DFT results

| crystal | space group | functional | result |
|---|---|---|---|
| BaTaO2N | P4/mmm | r2SCAN + spin-orbit coupling | spin-splitting energy ΔE (VB) 0.00 meV; k-linear spin-splitting coefficient of the valence band 0.00 eV Å; ΔSO (conduction band) 0.38 eV; conduction band spin-splitting energy 0.00 meV; conduction-band spin-splitting coefficient α 0.00 eV Å |
| Na2O2·8H2O | C2/c | r2SCAN+rVV10 | average atomic basin volume of sodium from Bader analysis 8.3 Å^3; average atomic basin volume of oxygen from Bader analysis 17.4 Å^3; average atomic basin volume of hydrogen from Bader analysis 1.8 Å^3 |
| tohdite (Al5O7(OH)) | - | DFT-r2SCAN | principal EFG component Vzz at the H site 3.60 ×10²¹ V/m²; quadrupole asymmetry parameter for hydrogen 0.00; H NQCC (absolute value) 0.249 MHz; highest nuclear quadrupole resonance frequency of hydrogen 0.187 MHz |
| Pd6Au5As | Immm | DFT-r2SCAN | interband ε2 at 3 eV 10; interband ε2 at 5 eV 6.3 |